Calculated properties

transition-state theory on ωB97M-V//r2SCAN+rVV10 run on OH-terminated amorphous SiO2 (4.1 OH nm⁻²), reaction O-H* + HfCl4 → O-HfCl3* + HCl at a full inhibitor layer of trimethoxy(propyl)silane (bound by Si(nPr)(OMe)3 + H* → SiC5H13O2* + CH4O; 2.8 per nm²), at a gas pressure of 10 Pa, in a 1.45 nm² simulation cell (remark: not checked against measurements; an unconfirmed saddle; one patch of a glass that a learned potential made; the slab has a lower form; with estimated vibrations) finished: Arrhenius activation energy of the reaction from the adsorbed state at 250 °C = 0.90 eV, log10 of the first-order rate constant for reaction of the adsorbed species, in s⁻¹, at 250 °C = 4.4, log10 of the backward rate constant (s⁻¹) at 250 °C = 9.8, log10 of the reaction probability at 250 °C = -4.4